[DFT-PBE] Al4PAs3 (Amm2): density = 3.305 g/cm³, mean distance to the nearest neighbour = 2.436 Å, lattice constant a = 4.015 Å, lattice constant b = 8.026 Å, lattice constant c = 11.34 Å, mean distance from the Al site to its 4 nearest neighbours = 2.457 Å